Simulation summary

| crystal | case | functional | remark | mixing energy relative to isostructural SnGeSe₄ and SnGeTe₄ sheets [meV per atom] |
|---|---|---|---|---|
| GeSe₂SnTe₂ | freestanding sheet | MACE-MPA-0 (machine-learned potential) | doubtful: the cell and its end members may not have kept one structure | 26.05 |